r2SCAN+rVV10 gives the reaction Si-O + HF → Si-F + H-O of one molecule with one Si-O bond in glassy Si2N2O (at one 1.68 Å bond picked for a low product, with the attacked Si bonded to 3 O and 1 N, and the leaving O to 2 Si at an angle of 89° to the bond) (remark: a learned potential made the glass) a theoretical electronic gap of the cell at k = 0 before the gas molecule enters of 3.21 eV.